| Compound | Symmetry | Method | d_min(B–first shell) [Å] | Longest center-to-vertex distance in the B coordination polyhedron [Å] |
|---|---|---|---|---|
| Rb3BAs2 | C2/c | r²SCAN | 1.869 | 1.869 |
| BaSrMgB2S6 | Cm | r²SCAN | 1.799 | 1.829 |